compound	functional	remark	distance to the nearest Ru atom (at the step's foot) [Å]	Bader charge (at the step's foot) [e]	magnitude of its Hirshfeld spin moment (at the step's foot) [μB]
single W atom adsorbed at the B step edge (triangular microfacet) of Ru(0001)	PBEsol	the adatom is metastable, as it's lower once it enters or rearranges the surface	2.41	0.52	0.00